formula  system  theory  remark  tilt of the tails from the surface normal [degrees]
bare m-WO<sub>3</sub>(001) surface  ordered monolayer of the thiol C12H23F3S (R-SH → RS* + H*, R = 12,12,12-trifluorododecyl, H* on a surface anion), surface density 1.84 molecules per nm², 1 in each cell  rev-vdW-DF2  this kind of calculation missed its lab check; such tilts were far too large; protons moved, so the layer isn't quite the equation's product  70
bare m-ZrO<sub>2</sub>(-111) surface  ordered monolayer of the thiol C12H10S (R-SH → RS* + H*, R = biphenyl-4-yl, H* on a surface anion), surface density 2.25 molecules per nm², 1 in each cell  rev-vdW-DF2  this kind of calculation missed its lab check; such tilts were far too large  58
clean tantalum (110) surface  ordered monolayer of the phosphonic acid C12H27O3P (R-PO(OH)2 → RPO3* + H2, R = dodecyl), surface density 4.35 molecules per nm², 1 in each cell  rev-vdW-DF2  this kind of calculation missed its lab check; such tilts were far too large  37
clean copper (111) surface  ordered monolayer of the sulfonic acid C4H10O3S (R-SO3H → RSO3* + ½ H2, R = butyl), surface density 4.55 molecules per nm², 1 in each cell  rev-vdW-DF2  this kind of calculation missed its lab check; such tilts were far too large  35
clean tungsten (110) surface  ordered monolayer of the phosphonic acid C12H24F3O3P (R-PO(OH)2 → RPO3H* + ½ H2, R = 12,12,12-trifluorododecyl), surface density 4.72 molecules per nm², 1 in each cell  rev-vdW-DF2  this kind of calculation missed its lab check; such tilts were far too large  33
bare m-HfO<sub>2</sub>(001) surface  ordered monolayer of the sulfonic acid C4H10O3S (R-SO3H → RSO3* + H*, R = butyl, H* on a surface anion), surface density 3.79 molecules per nm², 1 in each cell  rev-vdW-DF2  this kind of calculation missed its lab check; such tilts were far too large  40
hydroxylated α-Al2O3(0001), with 15.3 bridging OH per nm²  ordered monolayer of the silanetriol C18H40O3Si (O-H* + R-Si(OH)3 → O-Si(OH)2R* + H2O, R = octadecyl), 5.11 molecules per nm², 1 per cell  rev-vdW-DF2  this kind of calculation missed its lab check; such tilts were far too large; the silanes aren't cross-linked  29
adsorbate-free Cu<sub>2</sub>O(111)  ordered monolayer of the alcohol C8H18O (R-OH → RO* + H*, R = octyl, H* on a surface anion), surface density 3.23 molecules per nm², 1 in each cell  rev-vdW-DF2  this kind of calculation missed its lab check; such tilts were far too large; a non-stoichiometric surface may be more stable; protons moved, so the layer isn't quite the equation's product; includes a rearrangement of the surface  54
α-quartz SiO<sub>2</sub>(0001) with a surface concentration of geminal silanols of 9.7 × 10¹⁴ cm⁻²  ordered monolayer of the silanetriol C11H26O3Si (O-H* + R-Si(OH)3 → O-Si(OH)2R* + H2O, R = undecyl), surface density 4.87 molecules per nm², 1 in each cell  rev-vdW-DF2  this kind of calculation missed its lab check; such tilts were far too large; the silanes aren't cross-linked; includes a rearrangement of the surface  36
bare Mo(110)  ordered monolayer of the thiol C4H10S (R-SH → RS* + ½ H2, R = butyl), 3.58 molecules per nm², 1 per cell  rev-vdW-DF2  this kind of calculation missed its lab check; such tilts were far too large  63
4H-SiC(0001), with one OH on each top Si atom  ordered monolayer of the silanetriol C12H28O3Si (O-H* + R-Si(OH)3 → O-Si(OH)2R* + H2O, R = dodecyl), surface density 4.07 molecules per nm², 1 in each cell  rev-vdW-DF2  this kind of calculation missed its lab check; on the hexagonally stacked one of this polytype's two terraces; such tilts were far too large; the silanes aren't cross-linked  44
adsorbate-free TiN(100)  ordered monolayer of the phosphonic acid C4H11O3P (R-PO(OH)2 → RPO3H* + ½ H2, R = butyl), surface density 3.74 molecules per nm², 1 in each cell  rev-vdW-DF2  this kind of calculation missed its lab check; such tilts were far too large  61
clean iridium (111) surface  ordered monolayer of the phosphonic acid C8H19O3P (R-PO(OH)2 → RPO3H* + ½ H2, R = octyl), surface density 3.93 molecules per nm², 1 in each cell  rev-vdW-DF2  this kind of calculation missed its lab check; such tilts were far too large  50
clean (101) facet of anatase-phase TiO<sub>2</sub>  ordered monolayer of the thiol C12H26S (R-SH → RS* + H*, R = dodecyl, H* on a surface anion), surface density 2.58 molecules per nm², 1 in each cell  rev-vdW-DF2  this kind of calculation missed its lab check; such tilts were far too large; protons moved, so the layer isn't quite the equation's product  63
clean cobalt (0001) surface  ordered monolayer of the carboxylic acid C7H6O2 (R-COOH → RCOO* + ½ H2, R = phenyl), surface density 3.17 molecules per nm², 1 in each cell  rev-vdW-DF2  this kind of calculation missed its lab check; such tilts were far too large  8
β-phase Si<sub>3</sub>N<sub>4</sub>(0001) (areal densities: OH 6.0 nm⁻², NH 6.0 nm⁻²)  ordered monolayer of the aminosilane C16H37NSi (O-H* + R-SiMe2(NMe2) → O-SiMe2R* + HNMe2, R = dodecyl), surface density 2 molecules per nm², 1 in each cell  rev-vdW-DF2  this kind of calculation missed its lab check; such tilts were far too large  67